{"formula": "bare p(2×2) buckled-dimer (100) surface of germanium modified by adding 1.6 oxygen atoms per square nanometer", "case": "recoil ejection of GeO from the surface, whole GeO group kicked away from the surface along its normal, ligands shared with neighbours included, 3 Ge-Ge, 1 Ge-O and 1 O-Ge surface bonds, Ge 0.82 Å below the topmost atom, 1.28 nm² slab cell at 0 K, single trajectory, 6.565 eV recoil", "xc": "r2SCAN molecular dynamics", "GeO kinetic energy perpendicular to the surface at 180.13 fs [eV]": 0.41, "GeO kinetic energy perpendicular to the surface at 237.76 fs [eV]": 0.30}